crystal	case	functional	remark	binding energy E_b of the carbon 1s level with respect to the vacuum level of the surface without adsorbates (calibrated to one measured line) [eV]
α-cristobalite SiO2(101) surface with 4.9 single silanol groups per nm²	C atom (in C4H11O2Si; bonded to 2 H and 2 C) of the adsorbed product of the step O-Si(nPr)(OMe)2* + H2O → O-Si(nPr)(OH)(OMe)* + MeOH (earlier: Si(nPr)(OMe)3 binds at O-H and loses OMe as MeOH), coverage 0.61 per nm²	HSE06 ΔSCF on r²SCAN+rVV10 geometries	its lab check passed, but had no case like this; the product may have lower forms	290.42